Calculated properties

compound & case & method & theoretical Eg^dir [eV] \\
\hline
zinc-blende GeSn (110) surface & slab thickness 6.6 Å, H-passivated & DFT-PBEsol & 0.981 \\